First-principles data

AgLa₂As₂S in #12 by PBEsol -> volume 24.3 Å³ per atom
ZrRb₂Cl₄Br₂ in #87 by r2SCAN -> volume 31.6 Å³ per atom
Al₈Ag₇Ni in #221 by EAM (force field) -> volume 17.5 Å³ per atom
BiBa₂Sb₃ in #12 by MACE-MPA-0 (machine-learned potential) (remark: doubtful) -> volume 34.6 Å³ per atom